We ran HSE06 (partly with r2SCAN force constants) + T-matrix and Boltzmann transport on Co$_{Ge}$ in zincblende Ge$_{0.5}$Si$_{0.5}$ (F$\bar{4}$3m, No. 216) (ordered model, neutral, 1 unpaired electron, 1e20 defects/cm³) (remark: the same calculation in r2SCAN missed its lab check; leaves out scattering by the defect's spin or reorientation; rough, as its electronic state depends on the k-points; the real, disordered material conducts heat much less well) and found that its average inverse phonon lifetime due to defects at 0.5 THz is 0.29 ns⁻¹, its average inverse phonon lifetime due to defects at 1 THz is 8.1 ns⁻¹, its average inverse phonon lifetime due to defects at 1.5 THz is 170 ns⁻¹, its average inverse phonon lifetime due to defects at 2 THz is 180 ns⁻¹, its average inverse phonon lifetime due to defects at 3 THz is 68 ns⁻¹ and its average inverse phonon lifetime due to defects at 4 THz is 66 ns⁻¹.
When Si$_{Zr}$ in monoclinic zirconium dioxide (P2$_1$/c, No. 14) (neutral, Si relaxed off the site, 1e20 defects/cm³) is calculated with HSE06 (partly with r2SCAN force constants) + T-matrix and Boltzmann transport (remark: the same calculation in r2SCAN missed its lab check; the host's anharmonic force constants fit less well than usual), the average inverse phonon lifetime due to defects at 1.5 THz is 4.2 ns⁻¹, the average inverse phonon lifetime due to defects at 2 THz is 15 ns⁻¹, the average inverse phonon lifetime due to defects at 3 THz is 110 ns⁻¹, the average inverse phonon lifetime due to defects at 4 THz is 140 ns⁻¹, the average inverse phonon lifetime due to defects at 6 THz is 190 ns⁻¹ and the average inverse phonon lifetime due to defects at 8 THz is 190 ns⁻¹.
When As on In's site in zinc-blende InP (F-43m) (charge +1, 1 unpaired electron, no free-carrier scattering, 1e20 defects/cm³) is calculated with PBEsol (partly with r2SCAN force constants) + T-matrix and Boltzmann transport (remark: the same calculation in r2SCAN missed its lab check on dopants that give free carriers; the defect's scattering is probably a little low; leaves out scattering by the defect's spin or reorientation; from a small supercell, whose images affect the defect strongly), the average inverse phonon lifetime due to defects at 0.5 THz is 0.17 ns⁻¹, the average inverse phonon lifetime due to defects at 1 THz is 4.6 ns⁻¹, the average inverse phonon lifetime due to defects at 1.5 THz is 54 ns⁻¹, the average inverse phonon lifetime due to defects at 2 THz is 48 ns⁻¹ and the average inverse phonon lifetime due to defects at 3 THz is 29 ns⁻¹.
When interstitial Al in MgO (Fm-3m) (charge +1, no free-carrier scattering, 1e20 defects/cm³) is calculated with HSE06 (partly with r2SCAN force constants) + T-matrix and Boltzmann transport (remark: the same calculation in r2SCAN missed its lab check on dopants that give free carriers; the defect's scattering is probably a little low), the average inverse phonon lifetime due to defects at 2 THz is 14 ns⁻¹, the average inverse phonon lifetime due to defects at 3 THz is 140 ns⁻¹, the average inverse phonon lifetime due to defects at 4 THz is 370 ns⁻¹, the average inverse phonon lifetime due to defects at 6 THz is 310 ns⁻¹, the average inverse phonon lifetime due to defects at 8 THz is 310 ns⁻¹ and the average inverse phonon lifetime due to defects at 12 THz is 320 ns⁻¹.
When Ir on Zn's site in ZnInGaO4 (R3m) (ordered model, charge +3, no free-carrier scattering, 1e20 defects/cm³) is calculated with r2SCAN + T-matrix and Boltzmann transport (remark: this method missed its lab check on dopants that give free carriers; the defect's scattering is probably a little low; the real, disordered material conducts heat much less well), the average inverse phonon lifetime due to defects at 0.5 THz is 0.062 ns⁻¹, the average inverse phonon lifetime due to defects at 1 THz is 1.4 ns⁻¹, the average inverse phonon lifetime due to defects at 1.5 THz is 11 ns⁻¹, the average inverse phonon lifetime due to defects at 2 THz is 77 ns⁻¹, the average inverse phonon lifetime due to defects at 3 THz is 120 ns⁻¹ and the average inverse phonon lifetime due to defects at 4 THz is 130 ns⁻¹.